Computed values

Task: estimate the PBEsol result for cubic Ru4Fe3Sc8 (Pm-3m).
Answer: bulk modulus 122 GPa

Q: What does r²SCAN+rVV10 give for Ag2BiIO6 (P-1)?
A: The bulk modulus is 76 GPa.

Q: What does r2SCAN give for tetragonal CrMn2O6 (P42/mnm)?
A: The bulk modulus is 259 GPa.

Task: estimate the r²SCAN+U result for triclinic Fe22Ni7O40 (P-1).
Answer: bulk modulus 190 GPa

Q: What does r2SCAN give for Y3FeC4 (Immm)?
A: The bulk modulus is 129 GPa.

Task: estimate the r2SCAN result for orthorhombic TcWSi (Pnma).
Answer: bulk modulus 279 GPa

Q: What does r2SCAN give for Er2Mo4Mn3B6 (R-3m)?
A: The bulk modulus is 150 GPa.

Q: What does r2SCAN give for Y2MgCo5Ni4 (Cm)?
A: The bulk modulus is 133 GPa.